Simulation summary

Crystal  Case  Functional  Remark  Result
Si(111), with one CH3 on each top Si atom  N atom (in N2O; bonded to N, and to C of the surface) of reacted N2O (turned into CH3N2O (with CH3 from the slab, on Si)), coverage 0.87 per nm²  r²SCAN ΔSCF on r²SCAN+rVV10 geometries  not checked against measurements; other products may be lower  initial-state term of ΔE_B(N 1s) relative to N bonded to N in gaseous N2O -1.07 eV
bare Rh(111) slab  N atom (bonded to 3 C and Al) of intact adsorbed AlH3(NMe3), surface coverage 1.01 nm⁻²  r²SCAN ΔSCF on r²SCAN+rVV10 geometries  not checked against measurements; partly dissociated, with a bond stretched by over 18%  initial-state part of the N 1s shift (relative to N bonded to 3 C and Al in gaseous AlH3(NMe3), after adding the adsorbate-free surface's work function) 2.48 eV